Ti2Pd3Pt3 (R-3m, #166), superlattice period 1 + 1 | LAK (remark: doubtful: it includes the strain energy of another functional's geometry) | heat of formation -0.71 eV per atom